DFT results

Crystal, Space group, Theory, Shear modulus [GPa], Young's modulus [GPa]
K2TeBr4, #139, r2SCAN+rVV10, 8, 20
TiV5, #2, DFT-PBEsol, 53, 145
Mn2Fe3Al4, #12, DFT-r2SCAN, 68, 169
In3GaO6, #206, DFT-r2SCAN, 72, 190